1. KCuHfS3 (Cmcm, orthorhombic), species: K, start: crystal: r2SCAN energy to give off solid K 2.89 eV per K atom, mass that the first step gives off as K 10.4 %